Simulation summary

According to r2SCAN shifted to the HSE06 gap, monoclinic technetium dioxide (TcO<sub>2</sub>) (P2<sub>1</sub>/c, No. 14) has a computed absorption onset energy minus bandgap of 0.05 eV, a direct absorption onset at α = 10 μm⁻¹ of 1.90 eV, a direct absorption coefficient at 589 nm of 16 per μm and a theoretical maximum power conversion efficiency of a 0.5 μm thick solar cell from direct absorption of 25.8 %.

At the r²SCAN level, AlPO4 (C2) shows a shear modulus of 17.1 GPa, an E of 34.0 GPa, a Poisson's ratio σ of 0.00, a ρ of 2.09 g cm⁻³, a bulk modulus of 10.6 GPa and an elastic anisotropy index Aᵁ of 2.4. In experiments on AlPO4 (berlinite, P3121), the density is 2.618 g/cm³ (calculated from X-ray cell) and the bulk modulus is 36 GPa (single crystal, isothermal, pressure derivative assumed 4, static compression). In experiments on AlPO4 (α-quartz type, P3121), the shear modulus is 33.02 GPa (298 K, Hill average from single-crystal constants, ultrasonic pulse) and the Poisson's ratio is 0.09 (298 K, Hill average from single-crystal constants, ultrasonic pulse).